DFT results

Q: What does DFT-r2SCAN give for an In atom (neighbours O at 2.06, 2.08, 2.11, 2.14 and 2.17 Å; nearest metal Ga at 3.07 Å; 3.7 Å from the defect) at an O vacancy (charge +1; the missing O was bonded to 1 In, 2 Ga and 1 Zn; nearest metals Ga at 1.8 Å, Zn at 2.1 Å, In at 2.3 Å, Ga at 2.3 Å and Ga at 3.4 Å) in InGaZnO4 in the amorphous state (remark: not checked against measurements; a learned potential made the glass; it may ionize in a larger cell; this method's Ga and In couplings were 30 to 70% too small in two measured radicals; the isotropic part lacks core polarization; this form is never the stable one in HSE06)?
A: The ¹¹⁵In Fermi contact hyperfine coupling is 80.6 MHz, the A_min(¹¹⁵In) (hyperfine principal value of smallest magnitude) is 80.1 MHz, the ¹¹⁵In hyperfine coupling tensor principal component (intermediate in magnitude) is 80.4 MHz and the ¹¹⁵In hyperfine coupling tensor principal component (largest in magnitude) is 81.2 MHz.